DFT results

* trigonal CdZnTe₂ (P3m1): HSE06@PBE calculated electronic band gap 1.35 eV
* monoclinic AuAlO₃ (C2/c): WC calculated electronic band gap 1.33 eV
* orthorhombic Li₆SiTe (Pmmm): PBEsol calculated electronic band gap 0.00 eV
* orthorhombic NbWMo₂S₈ (Pmm2), uniaxial [010] strain of -3%, laterally clamped: GFN1-xTB (tight binding) calculated electronic band gap 0.00 eV
* rhombohedral AlB₅N₆ (R32): GFN1-xTB (tight binding) calculated electronic band gap 2.22 eV
* tetragonal Fe₄S₃Te (P4mm), under biaxial strain of +3% in the (001) plane: LDA (remark: doubtful) calculated electronic band gap 0.00 eV
* NbOBrI, sheet: HSE06 calculated electronic band gap 1.96 eV
* monoclinic Sn₆PbSi₃ (Cm), -3% strain applied along the [100] axis: PBE calculated electronic band gap 0.00 eV
* tetragonal Ca₂TiSnO₆ (P4/mmm), lattice parameters set to Pb₂TiSnO₆ values: HSE06 calculated electronic band gap 3.20 eV
* Ni3Cu3InSn (Pmm2), on the lattice of Ni3Au3InSn: r²SCAN calculated electronic band gap 0.00 eV
* tetragonal ZrHfO₄ (I-4m2): r²SCAN calculated electronic band gap 4.52 eV
* orthorhombic SnSi₃O₈ (Immm): HSE06@PBE calculated electronic band gap 5.22 eV